{"compound": "monoclinic AlMo3Si5", "space_group": "C2", "method": "r2SCAN, from the Fermi surface", "direction-averaged plasma frequency [eV]": 2.57}
{"compound": "rhombohedral CSe2Ta2", "space_group": "R-3m", "method": "r2SCAN, from the Fermi surface", "direction-averaged plasma frequency [eV]": 2.01}
{"compound": "Hf6FeBi2", "space_group": "P-62m", "method": "r2SCAN, from the Fermi surface", "direction-averaged plasma frequency [eV]": 2.88}
{"compound": "monoclinic Au2Ca5", "space_group": "C2/c", "method": "r2SCAN+rVV10, from the Fermi surface", "direction-averaged plasma frequency [eV]": 2.89}
{"compound": "monoclinic P2RhRu", "space_group": "P2_1/m", "method": "r2SCAN, from the Fermi surface", "direction-averaged plasma frequency [eV]": 3.58}
{"compound": "tetragonal CIrLu", "space_group": "P4/mmm", "method": "r2SCAN+rVV10, from the Fermi surface", "direction-averaged plasma frequency [eV]": 6.70}
{"compound": "tetragonal S2SrY", "space_group": "P4/nmm", "method": "PBE, from the Fermi surface", "direction-averaged plasma frequency [eV]": 3.67}
{"compound": "orthorhombic B2ThW", "space_group": "Pnma", "method": "r2SCAN, from the Fermi surface", "direction-averaged plasma frequency [eV]": 1.77}
{"compound": "K2Au3In", "space_group": "Pmma", "method": "r2SCAN, from the Fermi surface", "direction-averaged plasma frequency [eV]": 2.27}
{"compound": "tetragonal NPtTi3", "space_group": "P4/mbm", "method": "r2SCAN+rVV10, from the Fermi surface", "direction-averaged plasma frequency [eV]": 3.09}
{"compound": "orthorhombic B4MoRuY2", "space_group": "Pmn2_1", "method": "PBE, from the Fermi surface", "direction-averaged plasma frequency [eV]": 0.87}
{"compound": "rhombohedral B2K3Pd6", "space_group": "R-3m", "method": "r2SCAN, from the Fermi surface", "direction-averaged plasma frequency [eV]": 3.19}
{"compound": "tetragonal IrZr3", "space_group": "I-42m", "method": "r2SCAN+rVV10, from the Fermi surface", "direction-averaged plasma frequency [eV]": 2.04}
{"compound": "trigonal dititanium carbide", "space_group": "R-3m", "method": "r2SCAN+rVV10, from the Fermi surface", "direction-averaged plasma frequency [eV]": 3.75}
{"compound": "orthorhombic AgHg3Y2", "space_group": "Pmm2", "method": "r2SCAN+rVV10, from the Fermi surface", "direction-averaged plasma frequency [eV]": 4.55}
{"compound": "CrP2", "space_group": "C2/m", "method": "r2SCAN+rVV10, from the Fermi surface", "direction-averaged plasma frequency [eV]": 2.19}